First-principles data

Formula; Symmetry; Case; Theory; Remark; Result
Co4InSe8; F-43m; Ge substituting for In, 1 in 4; DFT (PBEsol); -; average DOS within approximately ±0.4 eV of the Fermi level 0.592 states/eV per atom
Sr6S5Se; C2/m; (010) surface, 6.4 Å film; r2SCAN meta-GGA; -; CBM depth below vacuum 2.10 eV
MoMn2Al; P4/mmm; (110) surface, 8.3 Å film; r2SCAN meta-GGA; doubtful; electron work function 4.59 eV
Sr2ZnAsBi; Cmc2_1, orthorhombic; neutral vacancy on the Bi sublattice, supercell of 30 atoms; r2SCAN meta-GGA; -; maximum host-atom displacement 0.374 Å
Mg2Hf2Pt3; R3m, rhombohedral; Pb substitutional on Mg (13-fold site), substitution level 1/8; HSE06 hybrid DFT; -; average DOS within approximately ±0.4 eV of the Fermi level 0.276 states/eV per atom
Li8N2Te; I4_1md, tetragonal; Cl substitutional on Te, substitution level 1/4; WC; doubtful: the moment doesn't fit the electron count, so bands are partly filled on this k-mesh; "total spin moment per cell 0.889 Bohr magnetons; maximum site-projected spin moment 0.128 Bohr magnetons"
Ir4MgZnAl2; I4/mmm; -; WC; -; average DOS within approximately ±0.4 eV of the Fermi level 0.382 states/eV per atom
ScZr2P; Cmcm, orthorhombic; Se substitutional on P, substitution level 1/6; r²SCAN+SOC; -; average DOS within approximately ±0.4 eV of the Fermi level 0.826 states/eV per atom
In4GaAl3P8; Cm, monoclinic; Ge substitutional on Al (site 2 of 2), substitution level 1/6; BLYP; doubtful: it includes the strain energy of another functional's geometry; energy of substitution 2.47 eV
Sr2MgBi2; Cmc2_1, orthorhombic; -; DFT (PBEsol); -; average volume per atom 34.6 Å^3/atom
Sr2LaNbN4; Pmn2_1, orthorhombic; neutral Sr self-interstitial, 32-atom host supercell, chemical potentials taken from the elemental phases; r2SCAN meta-GGA; doubtful; formation enthalpy 3.34 eV
RhAl2; P-62m, hexagonal; (10-10) facet, t_film = 6.1 Å; r2SCAN meta-GGA; -; surface energy 1.81 J/m²
YSc7; Fm-3m, cubic; La substitutional on Y, substitution level 1/4; HSE06 hybrid DFT; -; average DOS within approximately ±0.4 eV of the Fermi level 1.407 states/eV per atom
Zr6PdSe2; P-62m; (10-10) surface, 19.3 Å film; r²SCAN+SOC; doubtful: it includes the strain energy of another functional's geometry; surface energy 1.27 J/m²
MoRu6Al5; Immm, orthorhombic; (001) facet, t_film = 6.3 Å; PET-OMAD-S (machine-learned potential); -; surface energy 2.39 J/m²
Zr2Sn; I4/mcm, tetragonal; neutral vacancy on the Zr sublattice, supercell of 24 atoms; DFT-LDA; -; average DOS within approximately ±0.4 eV of the Fermi level 0.722 states/eV per atom